{"formula": "β-Ga2O3", "sg": "C2/m", "case": "interstitial O, charge +1, at a 3-fold site of O, C1 symmetry, atom: the defect's O, with 1 O and 1 Ga as neighbours", "xc": "DFT-r2SCAN", "∠O–O–Ga [°]": 116}